| crystal | system | functional | remark | result |
|---|---|---|---|---|
| wurtzite GaN(0001) capacitor with short-circuited Au(111) electrodes | 8-cation-layer film, fcc Au electrodes strained to the film's lattice, monodomain, sharp interfaces | r²SCAN+rVV10 | not checked against measurements | zero-field out-of-plane polarisation of the structure at the film centre, referenced to the layered hexagonal structure 131.7 μC/cm2; electric flux density D at mid-thickness of the film 129.3 μC/cm2; through-thickness strain in the middle of the film relative to bulk strained to the same in-plane lattice -0.3 %; average out-of-plane polar cation–anion displacement in the bulk 0.64 Å |
| ferroelectric orthorhombic (Pca2_1) ZrO2(111) sandwiched between short-circuited Rh(111) electrodes | 6 cation layers, mismatch taken up by straining the fcc Rh, abrupt interfaces, no domain walls, P = 0 taken at cubic fluorite | r²SCAN+rVV10 | not checked against measurements | out-of-plane polarization change ΔPz from cubic fluorite to the film-center structure at zero field 33.9 μC/cm2; electric flux density D at mid-thickness of the film 34.3 μC/cm2; through-thickness strain in the middle of the film relative to bulk strained to the same in-plane lattice 0.0 %; average out-of-plane polar cation–anion displacement in the bulk 0.17 Å |
| polar tetragonal (P4mm) PbZr0.5Ti0.5O3(001) slab between the (001) faces of two short-circuited copper electrodes | 17 cation planes thick, ending in (Zr,Ti)O2, ordered alloy, fcc Cu strained to fit the film, abrupt single-domain model | r²SCAN+rVV10 | not checked against measurements | out-of-plane polarisation P⊥ (film-centre structure, zero field) 77.8 μC/cm2; electric flux density D at mid-thickness of the film 76.0 μC/cm2; through-thickness strain in the middle of the film relative to bulk strained to the same in-plane lattice -0.5 %; average out-of-plane polar cation–anion displacement in the bulk 0.42 Å |
| ferroelectric Pca2_1 Hf0.5Zr0.5O2(001) film sandwiched between Ta-terminated TaC(111) electrodes under short-circuit conditions | 8 cation layers, ordered alloy, rock-salt TaC strained to match the film, abrupt interfaces, single domain, polarization referenced to cubic fluorite | r²SCAN+rVV10 | not checked against measurements | out-of-plane polarization change ΔPz from cubic fluorite to the film-center structure at zero field 60.9 μC/cm2; electric flux density D at mid-thickness of the film 62.4 μC/cm2; through-thickness strain in the middle of the film relative to bulk strained to the same in-plane lattice -0.3 %; average out-of-plane polar cation–anion displacement in the bulk 0.29 Å |
| tetragonal-phase (P4mm) PbTiO3(001) with SrO-terminated SrRuO3(001) top and bottom contacts shorted together | single-domain TiO2-terminated slab at -1% biaxial misfit strain, 17 cation layers thick, cubic perovskite SrRuO3 constrained to the slab's in-plane lattice, abrupt contacts | r²SCAN+rVV10 | not checked against measurements; carriers spilled into the film in r2SCAN+rVV10, so barriers and fields reflect a pinned band edge, not the interface | out-of-plane polarisation P⊥ (film-centre structure, zero field) 55.9 μC/cm2 |
| wurtzite Al0.67Sc0.33N(0001) capacitor with short-circuited Pt(111) electrodes | 8 cation planes thick, ordered alloy with zigzag chains of the rarer cation, fcc Pt strained to fit the film, abrupt single-domain model, with Mg in place of all the outermost cations at its top interface, polarized away from the top interface | r²SCAN+rVV10 | not checked against measurements | zero-field out-of-plane polarisation of the structure at the film centre, referenced to the layered hexagonal structure 105.8 μC/cm2; electric flux density D at mid-thickness of the film 105.6 μC/cm2; through-thickness strain in the middle of the film relative to bulk strained to the same in-plane lattice 0.0 %; average out-of-plane polar cation–anion displacement in the bulk 0.50 Å |
| wurtzite GaN(0001) capacitor with Ti(0001) electrodes under short-circuit boundary conditions | 8 cation planes thick, hcp Ti strained to fit the film, single domain | r²SCAN+rVV10 | not checked against measurements; an electrode reconstructed; an interface reacted; carriers spilled into the film in r2SCAN+rVV10, so barriers and fields reflect a pinned band edge, not the interface | zero-field out-of-plane polarisation of the structure at the film centre, referenced to the layered hexagonal structure 137.0 μC/cm2; electric flux density D at mid-thickness of the film 140.7 μC/cm2 |
| polar tetragonal (P4mm) KNbO3(001) slab between the (001) faces of two short-circuited silver electrodes | 17 cation planes thick, ending in NbO2, fcc Ag strained to fit the film, abrupt single-domain model, polarity named as it started | r²SCAN+rVV10 | not checked against measurements; the film lost most of its polarization as it relaxed; carriers spilled into the film in r2SCAN+rVV10, so barriers and fields reflect a pinned band edge, not the interface | out-of-plane polarisation P⊥ (film-centre structure, zero field) 9.3 μC/cm2 |
| RuAl(001)/BaTiO3(001)/RuAl(001) capacitor (P4mm film, Ru-terminated electrodes) under short-circuit boundary conditions | 16 cation planes thick, ending in TiO2 below and BaO above, CsCl-type RuAl strained to fit the film, abrupt single-domain model, polarized away from the top interface | r²SCAN+rVV10 | not checked against measurements; the electrode is strained by up to 5.9%; carriers spilled into the film in r2SCAN+rVV10, so barriers and fields reflect a pinned band edge, not the interface | out-of-plane polarisation P⊥ (film-centre structure, zero field) 33.2 μC/cm2; electric flux density D at mid-thickness of the film 33.3 μC/cm2 |
| a shorted capacitor of tetragonal (P4mm) PbZr0.5Ti0.5O3 (001) between Pt(001) electrodes | 17 cation planes thick, ending in (Zr,Ti)O2, ordered alloy, fcc Pt strained to fit the film, abrupt single-domain model | r²SCAN+rVV10 | not checked against measurements | out-of-plane polarisation P⊥ (film-centre structure, zero field) 82.4 μC/cm2; electric flux density D at mid-thickness of the film 81.7 μC/cm2; through-thickness strain in the middle of the film relative to bulk strained to the same in-plane lattice -0.2 %; average out-of-plane polar cation–anion displacement in the bulk 0.42 Å |
| a shorted capacitor of tetragonal (P4mm) PbTiO3 (001) between Rh(001) electrodes | 17 cation planes thick, ending in TiO2, fcc Rh strained to fit the film, abrupt single-domain model | r²SCAN+rVV10 | not checked against measurements; carriers spilled into the film in r2SCAN+rVV10, so barriers and fields reflect a pinned band edge, not the interface | out-of-plane polarisation P⊥ (film-centre structure, zero field) 74.5 μC/cm2; electric flux density D at mid-thickness of the film 72.6 μC/cm2 |
| short-circuited Ti(0001)/ZrO2(111)/Ti(0001) capacitor with a polar Pca2_1 film | 6 cation planes thick, hcp Ti strained to fit the film, single domain, polarization counted from cubic fluorite | r²SCAN+rVV10 | not checked against measurements; the electrode is strained by up to 7.4%; an electrode reconstructed; an interface reacted | out-of-plane polarization change ΔPz from cubic fluorite to the film-center structure at zero field 34.1 μC/cm2; electric flux density D at mid-thickness of the film 34.4 μC/cm2; through-thickness strain in the middle of the film relative to bulk strained to the same in-plane lattice -0.1 % |